First-principles data

1. BeZnS2(010) surface in No. 8, 5.4 Å thin film: HISS ionization potential (IP) 7.34 eV
2. Nowotny–Juza LiZnAs(110) surface, 8.3 Å thin film: rev-vdW-DF2 ionization potential (IP) 4.18 eV
3. CsIBr2(11-20) surface in No. 166, 9.6 Å thin film: r²SCAN ionization potential (IP) 6.04 eV
4. YHBrI in No. 186, two-dimensional (2D) nanosheet, 4L: LDA (remark: doubtful) ionization potential (IP) 5.61 eV